We ran GFN1-xTB (tight binding) on phosphorus at the silicon position (P$_{\mathrm{Si}}$) (site 1 of 5) in CSi$_9$ (I$\bar{4}$m2) (1 in 45) and found that its average DOS within approximately ±0.4 eV of the Fermi level is 0.116 states/eV per atom.
We ran DFT-PBE on CoNiSi$_4$ (P4/mmm) and found that its average DOS within approximately ±0.4 eV of the Fermi level is 0.191 states/eV per atom.
When tin at the aluminum position (Sn$_{\mathrm{Al}}$) in IrCu$_6$Al (R$\bar{3}$m) (1 in 4) is calculated with DFT (LDA), the average DOS within approximately ±0.4 eV of the Fermi level is 0.491 states/eV per atom.
When SrCa$_3$Pb$_{12}$ (Im$\bar{3}$m) is calculated with PBE+D3(BJ) (remark: doubtful), the average DOS within approximately ±0.4 eV of the Fermi level is 0.484 states/eV per atom.
When silicon at the germanium position (Si$_{\mathrm{Ge}}$) in LiBe$_2$PbGe (P4/nmm) (1 in 6) is calculated with WC, the average DOS within approximately ±0.4 eV of the Fermi level is 0.182 states/eV per atom.
When Hf$_2$ZrCN$_2$ (I4/mmm) is calculated with DFT-PBEsol, the average DOS within approximately ±0.4 eV of the Fermi level is 0.235 states/eV per atom.
When ZrWS$_2$ (Pmm2) is calculated with TPSS, the average DOS within approximately ±0.4 eV of the Fermi level is 0.551 states/eV per atom.
We ran DFT-PBEsol on a neutral lanthanum-on-yttrium antisite defect (La$_{\mathrm{Y}}$) (next to 12 Al, 2 La and 2 Y) in LaY$_3$Al$_8$ (P$\bar{4}$m2) (24-atom cell) and found that its average DOS within approximately ±0.4 eV of the Fermi level is 0.528 states/eV per atom.
When a neutral nickel-on-manganese antisite defect (Ni$_{\mathrm{Mn}}$) in MnCoNi$_6$ (P4/mmm) (32-atom cell) is calculated with DFT-r2SCAN, the average DOS within approximately ±0.4 eV of the Fermi level is 0.867 states/eV per atom, the DOS spin polarization near E$_F$ is -65.82 %, the cell spin magnetic moment is 37.16 μ_B and the maximum atom-resolved spin moment is 3.630 μ_B.
We ran revPBE on TaW (Pm) and found that its average DOS within approximately ±0.4 eV of the Fermi level is 0.705 states/eV per atom.
When rhombohedral V$_2$O$_3$ is calculated with DFT-PBE, the average DOS within approximately ±0.4 eV of the Fermi level is 0.459 states/eV per atom, the DOS spin polarization near E$_F$ is 42.19 % and the maximum atom-resolved spin moment is 1.240 μ_B. In experiments on V2O3 (R-3c), the ordered moment is 1.2 μB (for V).
When aluminum at the nickel position (Al$_{\mathrm{Ni}}$) (next to 4 Ni and 8 Zn) in Ni$_5$AuZn$_6$ (Pmmm) (1 in 10) is calculated with DFT-PBE, the average DOS within approximately ±0.4 eV of the Fermi level is 0.381 states/eV per atom.
We ran optB88-vdW on MoSi (P2$_1$3) and found that its average DOS within approximately ±0.4 eV of the Fermi level is 0.679 states/eV per atom.
When a neutral chromium-on-silicon antisite defect (Cr$_{\mathrm{Si}}$) in CrSi$_2$ (I4/mmm) (27-atom cell) is calculated with DFT-r2SCAN, the average DOS within approximately ±0.4 eV of the Fermi level is 0.247 states/eV per atom, the DOS spin polarization near E$_F$ is 58.30 %, the cell spin magnetic moment is 2.025 μ_B and the maximum atom-resolved spin moment is 2.601 μ_B.
We ran DFT-PBEsol on Au$_3$MgZn$_2$ (P$\bar{3}$m1) and found that its average DOS within approximately ±0.4 eV of the Fermi level is 0.236 states/eV per atom, its Hill shear modulus is 31.58 GPa, its Young's modulus (Voigt–Reuss–Hill average) is 86.94 GPa, its highest Γ-point phonon frequency of the simulation cell is 271.9 cm-1, its Drude plasma energy ħω_p averaged over directions is 8.027 eV and its bare in-plane plasma frequency ω$_p$,ab is 8.431 eV.
We ran DFT-PBEsol on CaIn$_2$ (P6$_3$/mmc) (under -2.4% of biaxial strain in the (0001) plane) and found that its average DOS within approximately ±0.4 eV of the Fermi level is 0.171 states/eV per atom.
We ran DFT-PBEsol on C substituting for N (next to 2 Hf, 2 Ti and 2 Zr) in Hf2ZrTiN4 (I4/mmm) (1 in 16) and found that its average DOS within approximately ±0.4 eV of the Fermi level is 0.346 states/eV per atom.
When silicon at the germanium position (Si$_{\mathrm{Ge}}$) in TiRuGe (P4/nmm) (1 in 8) is calculated with rev-vdW-DF2, the average DOS within approximately ±0.4 eV of the Fermi level is 0.558 states/eV per atom.
When a neutral missing selenium atom (v$_{\mathrm{Se}}$) in TaMoS$_2$Se$_2$ (P$\bar{6}$m2) (24-atom cell) is calculated with DFT (LDA) (remark: doubtful), the average DOS within approximately ±0.4 eV of the Fermi level is 0.339 states/eV per atom.
We ran DFT-r2SCAN on BaNiS2 (P4/nmm) and found that its average DOS within approximately ±0.4 eV of the Fermi level is 0.511 states/eV per atom.
We ran WC on Co substituting for Fe in FeNiB2 (Amm2) (25% Co) and found that its average DOS within approximately ±0.4 eV of the Fermi level is 0.446 states/eV per atom, its DOS spin polarization near E$_F$ is -3.51 %, its cell spin magnetic moment is 3.057 μ_B and its maximum atom-resolved spin moment is 1.240 μ_B.
When a neutral iron-on-tantalum antisite defect (Fe$_{\mathrm{Ta}}$) in TaFe$_2$ (Fd$\bar{3}$m) (24-atom cell) is calculated with LAK, the average DOS within approximately ±0.4 eV of the Fermi level is 0.714 states/eV per atom, the DOS spin polarization near E$_F$ is 11.63 % and the maximum atom-resolved spin moment is 3.090 μ_B.
When copper at the iron position (Cu$_{\mathrm{Fe}}$) (next to 4 Co, 4 Fe and 4 Pt) in Fe$_5$CoPt$_2$Ni$_2$ (Pmm2) (20% Cu) is calculated with DFT-r2SCAN, the average DOS within approximately ±0.4 eV of the Fermi level is 0.619 states/eV per atom, the DOS spin polarization near E$_F$ is -55.14 %, the cell spin magnetic moment is 15.88 μ_B and the maximum atom-resolved spin moment is 3.186 μ_B.
We ran LAK on NbTi$_3$O$_8$ (Pmm2) and found that its average DOS within approximately ±0.4 eV of the Fermi level is 0.332 states/eV per atom.
We ran DFT-PBE on lead at the aluminum position (Pb$_{\mathrm{Al}}$) in spinel-type Fe$_2$AlO$_4$ (1 in 4) and found that its average DOS within approximately ±0.4 eV of the Fermi level is 0.467 states/eV per atom, its DOS spin polarization near E$_F$ is -74.15 %, its cell spin magnetic moment is 35.18 μ_B and its maximum atom-resolved spin moment is 3.840 μ_B.
We ran DFT (LDA) on a neutral Nb vacancy in β-Nb2N (P-31m) (27-atom cell) and found that its average DOS within approximately ±0.4 eV of the Fermi level is 0.427 states/eV per atom.
When nitrogen at the oxygen position (N$_{\mathrm{O}}$) in romarchite (SnO) (under +1.2% of biaxial strain in the (001) plane, 6.25% N) is calculated with PBE+D3(BJ), the average DOS within approximately ±0.4 eV of the Fermi level is 0.102 states/eV per atom.
When NbPtSSe$_3$ (P3m1) is calculated with PBE+D3(BJ), the average DOS within approximately ±0.4 eV of the Fermi level is 0.420 states/eV per atom.
When SrIr2 (Fd-3m) is calculated with LAK, the average DOS within approximately ±0.4 eV of the Fermi level is 0.876 states/eV per atom.
We ran DFT-PBEsol on Cu substituting for Fe in CoFe (R-3m) (1 in 16) and found that its average DOS within approximately ±0.4 eV of the Fermi level is 1.144 states/eV per atom, its DOS spin polarization near E$_F$ is -40.24 %, its cell spin magnetic moment is 63.09 μ_B and its maximum atom-resolved spin moment is 2.454 μ_B.
When nitrogen at the oxygen position (N$_{\mathrm{O}}$) in AgO (P4$_2$/mmc) (6.25% N) is calculated with DFT-PBE, the average DOS within approximately ±0.4 eV of the Fermi level is 0.471 states/eV per atom.
When a neutral interstitial hydrogen atom (H$_{\mathrm{i}}$) in rock-salt TaC (32-atom cell) is calculated with DFT-r2SCAN, the average DOS within approximately ±0.4 eV of the Fermi level is 0.276 states/eV per atom.